First-principles data

Compound & Symmetry & System & Functional & Remark & Result \\
\hline
amorphous InGaZnO4 of low density (5.53 g/cm³) & - & In atom (neighbours O at 2.01, 2.11, 2.17, 2.19 and 2.20 Å; nearest metal In at 3.13 Å; 2.55 Å from the defect) at interstitial H (charge +1; as a hydroxyl; nearest metals In at 2.5 Å, Zn at 2.6 Å, In at 2.6 Å, Zn at 2.7 Å and Ga at 2.9 Å) & LAK ΔSCF on r2SCAN geometries & not checked against measurements; a learned potential made the glass; includes a lasting rearrangement of the glass; without the cell's charged background, about 0.2 eV higher per unit of positive charge & E$_B$(In 3d) − ⟨E$_B$(In 3d, defect-free film)⟩ 0.21 eV \\
bixbyite In2O3 & Ia-3 & Sn on In's site next to interstitial O, charge +1, on the In site with 6 O at 2.13 to 2.23 Å, atom: In with 7 O at 2.15 to 2.23 Å, 2.2 Å from the defect & r2SCAN ΔSCF & such values missed their lab check, which had only other elements & indium 3d core-electron binding energy minus its value at the same site in the defect-free lattice 0.32 eV; In 3d BE shift referenced to the mean over In sites in the pristine host 0.33 eV; In 3d BE shift due to initial-state effects, relative to the same lattice site in the pristine bulk 0.27 eV; final-state contribution to the In 3d core-level shift relative to the same site in the perfect crystal 0.05 eV \\